Computed values

At the r²SCAN level, dicesium lithium chromicyanide (space group P2_1/c) shows a d_NN(C–N) of 1.16 angstrom, a d_NN(Cr–C) of 2.04 angstrom, a d_NN(Li–N) of 2.21 angstrom and a d_NN(Cs–N) of 3.39 angstrom.

According to r2SCAN+rVV10, CsBiGeCl6 (space group P312) has a d_NN(Ge–Cl) of 2.67 angstrom, a d_NN(Bi–Cl) of 2.72 angstrom and a d_NN(Cs–Cl) of 3.43 angstrom.

According to r²SCAN, Sc3BC3 (space group Cmcm) has a d_NN(B–C) of 1.45 angstrom and a d_NN(Sc–C) of 2.17 angstrom.

At the r²SCAN level, Ti2MoPd (space group P4/mmm) shows a d_NN(Ti–Mo) of 2.69 angstrom and a d_NN(Ti–Pd) of 2.77 angstrom.

At the r2SCAN+rVV10 level, ordered AuTe1.5Se0.5 (space group P-1) shows a d_NN(Au–Se) of 2.59 angstrom, a d_NN(Te–Se) of 2.66 angstrom and a d_NN(Au–Te) of 2.72 angstrom.

At the r2SCAN+rVV10 level, Tl2ThSnS4 (space group P2/m) shows a d_NN(Th–S) of 2.75 angstrom, a d_NN(Sn–S) of 2.89 angstrom and a d_NN(Tl–S) of 3.17 angstrom.

According to r²SCAN, Ni2Pd5 (space group C2/c) has a d_NN(Ni–Pd) of 2.57 angstrom.

At the r2SCAN+U level, Ba2HfMoO6 (space group I4/mmm) shows a d_NN(Mo–O) of 2.02 angstrom, a d_NN(Hf–O) of 2.07 angstrom and a d_NN(Ba–O) of 2.90 angstrom.

According to r²SCAN, B2 ErZn has a d_NN(Er–Zn) of 3.04 angstrom.

According to r²SCAN, Rb2Au3Tl (space group Pmma) has a d_NN(Au–Tl) of 2.77 angstrom, a nearest-neighbour spacing d(Au–Au) of 2.82 angstrom and a d_NN(Rb–Au) of 3.50 angstrom.

At the r2SCAN+rVV10 level, C4H9ClN2 (space group C2/c) shows a d_NN(H–N) of 1.02 angstrom, a d_NN(C–H) of 1.08 angstrom, a d_NN(C–N) of 1.32 angstrom and a d_NN(H–Cl) of 2.24 angstrom.

According to r2SCAN+rVV10, NaAgPtBr6 (space group P-31c) has a d_NN(Pt–Br) of 2.50 angstrom, a d_NN(Ag–Br) of 2.83 angstrom and a d_NN(Na–Br) of 2.85 angstrom.